Q: What does r2SCAN+rVV10 give for XeF2 on the bare InP(110) surface (undissociated, 0.68 molecules/nm²) (remark: at best metastable, as a reacted form is lower in r2SCAN+rVV10)?
A: The adsorbate contribution to the deformation energy is 0.08 eV.